When the band of the symmetric N-H stretch of hydrogen-bonded NH2 bonded to Si (mixed with the antisymmetric N-H stretch of weakly hydrogen-bonded NH2 bonded to Si; one mode per cell) at the reacting site before the step N-H* + SiMe3(NMe2) → N-SiMe3* + HNMe2 on Si₃N₄ (amorphous, surface NH₂: 4.3 nm⁻², surface NH: 4.3 nm⁻²) (1.2 nm² cell) is calculated with r²SCAN+rVV10 (remark: such values missed their lab check in r2SCAN+rVV10; one small patch, and a learned potential made the glass; rough for a hydrogen-bonded group), the anharmonic wavenumber (Morse estimate) is 3357 cm-1.
We ran r²SCAN+rVV10 on the band of the antisymmetric N-H stretch of hydrogen-bonded NH2 bonded to Al and Hf (one mode per cell) at the reacting site after the step N-H* + N-Hf(NH2)3* → (N)2Hf(NH2)2* + NH3 (earlier: HfCl4 binds at N-H and loses Cl as HCl, then NH3 replaces the grafted group's Cl with NH2, releasing HCl (three times)) on AlN(10-10) fully covered with Al–NH₂ and N–H groups (one adsorbate per top-layer Al or N) (0.9 nm² cell) (remark: the product may have lower forms; rough for a hydrogen-bonded group) and found that its anharmonic wavenumber (Morse estimate) is 3209 cm-1.
When the band of the O-H stretch of hydrogen-bonded OH bonded to Si (one mode per cell) at the reacting site before the step O-HfCl3* + glycol → O-HfCl2(OCH2CH2OH)* + HCl (earlier: HfCl4 binds at O-H and loses Cl as HCl) on α-cristobalite SiO₂(101) surface with 4.9 single silanol groups per nm² (1.6 nm² cell) is calculated with r²SCAN+rVV10 (remark: such values missed their lab check in r2SCAN+rVV10; rough for a hydrogen-bonded group), the anharmonic wavenumber (Morse estimate) is 3417 cm-1.
When the band of the O-H stretch of hydrogen-bonded OH bonded to three Al (the higher in wavenumber of 2 such; one mode per cell) at the reacting site after the step O-H* + HfCl4 → O-HfCl3* + HCl on hydroxylated α-Al₂O₃(1-102) slab bearing 4.1 terminal and 4.1 bridged OH per square nanometer of surface (1.2 nm² cell) is calculated with r²SCAN+rVV10 (remark: such values missed their lab check in r2SCAN+rVV10; the product may have lower forms; rough for a hydrogen-bonded group), the anharmonic wavenumber (Morse estimate) is 2407 cm-1.
We ran r²SCAN+rVV10 on the band of the O-H stretch of hydrogen-bonded OH bonded to two Zn (one mode per cell) at the reacting site before the step O-H* + O-AlCl2* → (O)2AlCl* + HCl (earlier: AlCl3 monomer binds at O-H and loses Cl as HCl) on amorphous InGaZnO₄ with a surface OH density of 6.9 nm⁻² (1.2 nm² cell) (remark: such values missed their lab check in r2SCAN+rVV10; one small patch, and a learned potential made the glass; other bonds also changed, which the equation doesn't show; rough for a hydrogen-bonded group) and found that its anharmonic wavenumber (Morse estimate) is 3452 cm-1.